Simulation summary

Compound & Space group & System & Functional & Remark & Result \\
\hline
CrIrTe & Cmcm & - & r2SCAN+D3(BJ) & - & longest Cr–X distance (X = first-shell neighbor) 2.763 Å \\
Ta₁₁Cr & Cmmm & under biaxial strain of +1.6% in the (001) plane & r2SCAN meta-GGA & - & longest Cr–X distance (X = first-shell neighbor) 2.814 Å; ε⊥ (normal to the (001) plane) -1.876 % \\
CrRhNi2 & F222 & +1.2% biaxial strain in the (001) plane & r2SCAN meta-GGA & doubtful & longest Cr–X distance (X = first-shell neighbor) 2.586 Å; ε⊥ (normal to the (001) plane) -1.212 % \\
Cr₃Au₅ & Cmmm & - & DFT (PBEsol) & not the ground state & longest Cr–X distance (X = first-shell neighbor) 3.132 Å \\